DFT results

Ca2Pd3Bi in R-3m
functional: r2SCAN meta-GGA
plasma frequency: 4.72 eV
square root of the mean-square Fermi velocity: 7.03 ×10⁵ m/s
ρ0 × λ: 16.6 ×10⁻¹⁶ Ω m²
smallest principal plasma frequency: 3.86 eV
highest plasma frequency ωp in any direction: 6.09 eV
ρλ product along the best axis: 11.0 ×10⁻¹⁶ Ω m²

NdRu2B2 in Fddd
functional: r2SCAN meta-GGA
plasma frequency: 2.87 eV
square root of the mean-square Fermi velocity: 3.48 ×10⁵ m/s
ρ0 × λ: 23.4 ×10⁻¹⁶ Ω m²
smallest principal plasma frequency: 2.08 eV
highest plasma frequency ωp in any direction: 3.29 eV
ρλ product along the best axis: 19.7 ×10⁻¹⁶ Ω m²

La₆Mg₅Zn in Cmmm, #65
functional: r2SCAN meta-GGA
plasma frequency: 2.80 eV
square root of the mean-square Fermi velocity: 2.95 ×10⁵ m/s
ρ0 × λ: 20.6 ×10⁻¹⁶ Ω m²
smallest principal plasma frequency: 2.56 eV
highest plasma frequency ωp in any direction: 3.18 eV
ρλ product along the best axis: 18.3 ×10⁻¹⁶ Ω m²

CrMoP₂ in Imm2, #44
functional: r2SCAN meta-GGA
plasma frequency: 2.55 eV
square root of the mean-square Fermi velocity: 2.90 ×10⁵ m/s
ρ0 × λ: 25.0 ×10⁻¹⁶ Ω m²
smallest principal plasma frequency: 0.79 eV
highest plasma frequency ωp in any direction: 3.68 eV
ρλ product along the best axis: 14.4 ×10⁻¹⁶ Ω m²

IrZn₄ in I4/m, #87
functional: r2SCAN meta-GGA
plasma frequency: 5.14 eV
square root of the mean-square Fermi velocity: 6.71 ×10⁵ m/s
ρ0 × λ: 12.9 ×10⁻¹⁶ Ω m²
smallest principal plasma frequency: 4.86 eV
highest plasma frequency ωp in any direction: 5.66 eV
ρλ product along the best axis: 11.7 ×10⁻¹⁶ Ω m²

Ge₃In₃Y₂ in Pmmm, #47
functional: r2SCAN meta-GGA
plasma frequency: 6.60 eV
square root of the mean-square Fermi velocity: 9.08 ×10⁵ m/s
ρ0 × λ: 11.1 ×10⁻¹⁶ Ω m²
smallest principal plasma frequency: 6.24 eV
highest plasma frequency ωp in any direction: 6.88 eV
ρλ product along the best axis: 10.2 ×10⁻¹⁶ Ω m²

GaRhZn in Pmmm, #47
functional: r2SCAN meta-GGA
plasma frequency: 6.83 eV
square root of the mean-square Fermi velocity: 10.4 ×10⁵ m/s
ρ0 × λ: 11.2 ×10⁻¹⁶ Ω m²
smallest principal plasma frequency: 5.69 eV
highest plasma frequency ωp in any direction: 7.72 eV
ρλ product along the best axis: 9.61 ×10⁻¹⁶ Ω m²

Sn₅Te₇ in C2/m, #12
functional: r2SCAN+rVV10
plasma frequency: 1.66 eV
square root of the mean-square Fermi velocity: 3.05 ×10⁵ m/s
ρ0 × λ: 61.9 ×10⁻¹⁶ Ω m²
smallest principal plasma frequency: 0.97 eV
highest plasma frequency ωp in any direction: 2.27 eV
ρλ product along the best axis: 36.7 ×10⁻¹⁶ Ω m²

Ge₂IrLaNi in P4/nmm, #129
functional: r2SCAN meta-GGA
plasma frequency: 3.76 eV
square root of the mean-square Fermi velocity: 5.09 ×10⁵ m/s
ρ0 × λ: 18.2 ×10⁻¹⁶ Ω m²
smallest principal plasma frequency: 2.11 eV
highest plasma frequency ωp in any direction: 4.36 eV
ρλ product along the best axis: 13.5 ×10⁻¹⁶ Ω m²

Sr3Rh2P in R-3c
functional: r2SCAN meta-GGA
plasma frequency: 3.91 eV
square root of the mean-square Fermi velocity: 5.81 ×10⁵ m/s
ρ0 × λ: 19.7 ×10⁻¹⁶ Ω m²
smallest principal plasma frequency: 1.33 eV
highest plasma frequency ωp in any direction: 6.50 eV
ρλ product along the best axis: 7.36 ×10⁻¹⁶ Ω m²

Ir₃Pt₂Rh₂ in Cmmm, #65
functional: r2SCAN meta-GGA
plasma frequency: 5.86 eV
square root of the mean-square Fermi velocity: 4.10 ×10⁵ m/s
ρ0 × λ: 6.67 ×10⁻¹⁶ Ω m²
smallest principal plasma frequency: 4.62 eV
highest plasma frequency ωp in any direction: 7.30 eV
ρλ product along the best axis: 4.79 ×10⁻¹⁶ Ω m²

CoFe₂ in C2/m, #12
functional: r2SCAN meta-GGA
plasma frequency: 6.23 eV
square root of the mean-square Fermi velocity: 7.09 ×10⁵ m/s
ρ0 × λ: 11.1 ×10⁻¹⁶ Ω m²
smallest principal plasma frequency: 6.10 eV
highest plasma frequency ωp in any direction: 6.37 eV
ρλ product along the best axis: 10.7 ×10⁻¹⁶ Ω m²